Simulation summary

We ran HSE06 ΔSCF on r²SCAN geometries on the Te_{P}-Cd_{Ga} complex in zinc-blende gallium phosphide (charge 0, atom: Te with 3 Ga at 2.60 Å and 1 Cd at 2.78 Å, part of the defect) (remark: such values missed their lab check, which had only other elements; one k-point can split like atoms by about 0.3 eV) and found that its Te 3d XPS chemical shift vs. Te on the P site (q = +1) is -0.58 eV.
We ran r²SCAN ΔSCF on the point defect Cu_{Cd} in sphalerite-type cadmium telluride (charge -1, atom: Te with 1 Cu at 2.61 Å and 3 Cd at 2.82 Å, 2.6 Å from the defect) (remark: such values missed their lab check, which had only other elements) and found that its Te 3d core-level shift relative to the perfect crystal is -0.41 eV, its initial-state contribution to the Te 3d core-level shift relative to the perfect crystal is -0.40 eV and its final-state term of the Te 3d CLS (referenced to the defect-free bulk) is -0.01 eV.
We ran PBEsol ΔSCF on r²SCAN geometries on the Te_{Si}-Pt_{Si} complex in diamond cubic silicon (Fd-3m, No. 227) (charge 0, atom: Te with 1 Pt at 2.57 Å and 3 Si at 2.57 Å, part of the defect) (remark: such values missed their lab check, which had only other elements; the ground state's spin is unsure; one k-point can split like atoms by about 0.3 eV) and found that its Te 3d XPS chemical shift vs. Te on the Si site (q = +2) is -1.03 eV.